DFT results

When SnGeSi (space group Cm) is calculated with PBEsol (remark: doubtful: the gap is so narrow that the bands may be crossed or inverted), the theoretical energy gap is 0.08 eV.
When keatite (SiO2) (space group P43212) is calculated with PBE0@PBE, the theoretical energy gap is 8.32 eV. Experimentally, SiO2 (phase not stated) has a band gap of 8.6 eV (bulk).